Simulation summary

We ran r2SCAN meta-GGA on MnCo5Ga2 (I4/mmm, no. 139) and found that its mean atomic volume is 12 Å³ per atom. When Tl2MnSnTe4 (I-42m, no. 121) is calculated with r²SCAN+rVV10, the density ρ is 7.07 g/cc, the E_hull (compound itself excluded from the hull) is -9 meV per atom and the E_coh per atom is 3.09 eV atom⁻¹. We ran r²SCAN+rVV10 on CuMg2GaS4 (I-42m) and found that its compression modulus is 72 GPa. When the (201) surface of As2TeSe2 (C2/m) is calculated with r²SCAN+rVV10, the E_vac − E_VBM is 5.3 eV.